Calculated properties

| Crystal | Functional | ΔEf [eV per atom] |
|---|---|---|
| half-Heusler LiInGe | vdW-DF-cx | -0.25 |